Simulation summary

hexagonal InScO3 in P6_3/mmc, ε_biax = +1.5% in the (0001) plane by PBEsol -> effective mass of electrons 0.29 m_e
hexagonal BiAlO3 in P6_3/mmc by PBE -> effective mass of electrons 0.27 m_e
monoclinic HfSi2O6 in C2 by PBE -> effective mass of electrons 0.56 m_e
monoclinic HfO2 in P21/c, at 5 GPa by GLLB-SC -> effective mass of electrons 1.31 m_e